Calculations on O_i in CuCd2GaSe4 (I-42m) with r2SCAN+rVV10, against HSE06's band edges yield a donor CTL below the CB minimum of 1.14 eV, an acceptor transition level relative to the valence band maximum of 1.02 eV and a deepest defect level measured from the nearest band edge of 0.34 eV. Calculations on Li_Zn in ordered Cd0.875Zn0.125Te (F-43m) with a hydrogen-like model (on r2SCAN+rVV10's band mass) (remark: a hydrogen-like estimate) yield an acceptor transition level relative to the valence band maximum of 0.08 eV and a deepest defect level measured from the nearest band edge of 0.08 eV. With the study of a defect (r2SCAN, against HSE06's band edges, with one trapped carrier's self-interaction removed), we obtain for Na_Zn in CdZnSi2P4 (I-4) a defect formation energy at mid-gap under the most favorable growth conditions of 0.94 eV. Calculations on S_i in Ti4TaN4 (I4/m) with r2SCAN yield a change in total cell magnetisation on addition of one sulfur atom of 0.00 μ_B. Calculations on the (103) surface of ErNi2Ge2 (I4/mmm) with r2SCAN yield an O adsorption energy (r2SCAN) of -1.25 eV, a C adsorption energy (r2SCAN) of 2.75 eV and an E_ads(C) − E_ads(O) (r2SCAN) of 4.00 eV. With r2SCAN+rVV10, we obtain for Ag2SiTeS2(010) surface (Imm2) a surface energy σ of 0.38 J/m2. With r2SCAN, we obtain for the (211) surface of Pt8Te (I4/mmm) a surface energy σ of 1.13 J/m2. With r2SCAN, we obtain for ordered Hf0.5Zr1.5N(0001) surface (P-3m1) a surface energy σ of 2.01 J/m2. Calculations on ScTe (Fm-3m) with r2SCAN yield a crystal density of 5.62 g/cm³, an energy relative to the most stable decomposition products of 78 meV/atom, a crystal binding energy relative to isolated atoms of 4.41 eV/atom and a D(E_F) of 0.75 per eV per atom. Measurements on ScTe (hexagonal, P63/mmc) find a density of 5.65 g/cm³ (298 K). With the study of doping limits (r2SCAN+rVV10, against HSE06's band edges), we obtain for TiS3 (P2_1/m) an n-type Fermi-level pinning position below the conduction band edge of -0.94 eV and a p-type Fermi level limit above E_v of -0.74 eV. With optB86b-vdW, we obtain for TaBSe (R-3m) an energy barrier for interlayer sliding of 2.86 meV Å⁻² and an energy barrier for interlayer sliding at the more resistant gap if two exist of 2.86 meV Å⁻². With r2SCAN+rVV10, we obtain for Y4In2N (I4/mmm) a crystal density of 5.66 g/cm³, an energy relative to the most stable decomposition products of 101 meV/atom, a crystal binding energy relative to isolated atoms of 4.87 eV/atom and a D(E_F) of 0.46 per eV per atom. With r2SCAN+rVV10, we obtain for Zn3Al2Te6 (C2) a calculated band gap of 1.90 eV. Calculations on Hf3GaC2 (P63/mmc) with r2SCAN yield a bulk elastic modulus of 169 GPa. Calculations on TbB(01-18) surface (R-3m) with r2SCAN+D4 yield a work function φ of 2.75 eV. Calculations on HfGeO4 (I4_1/a) with r2SCAN, without spin-orbit coupling, at 300 K yield an electron density-of-states effective mass of 2.55 m_0 and a valence-band DOS effective mass of 9.83 m_0. Calculations on Zr10Sn7(0001) surface (P-31m) with the study of adsorption in HSE06 (starting from r2SCAN's structures) yield a hybrid-DFT (HSE06) adsorption energy for *H of -1.13 eV. Calculations on In4SbTe3(100) surface (I4/mmm) with r2SCAN+rVV10 yield a surface energy σ of 0.40 J/m2. With r2SCAN, we obtain for the (11-1) surface of Ti12Sn3GeO32 (C2) a surface energy σ of 1.28 J/m2. Calculations on NaSr2Ta3O9(11-20) surface (P-3m1) with r2SCAN yield a surface energy σ of 1.36 J/m2. With r2SCAN+rVV10, we obtain for Na2HgSnS4 (I-4) a crystal density of 3.92 g/cm³, an energy relative to the most stable decomposition products of 63 meV/atom and a crystal binding energy relative to isolated atoms of 3.13 eV/atom. With HSE06, we obtain for orthorhombic La2TiO5 an ε_inf of 3.94, a lowest zone-centre optical mode frequency of 56 1/cm and a max. Gamma-point phonon frequency (incl. LO/TO splitting) of 873 1/cm. Calculations on La4Pd3Zn (Pmm2) with r2SCAN yield a crystal density of 7.46 g/cm³, an energy relative to the most stable decomposition products of 15 meV/atom, a crystal binding energy relative to isolated atoms of 4.39 eV/atom and a D(E_F) of 0.78 per eV per atom. With r2SCAN, we obtain for the (112) surface of LiCu7In8Te16 (I-4) a surface energy σ of 0.39 J/m2.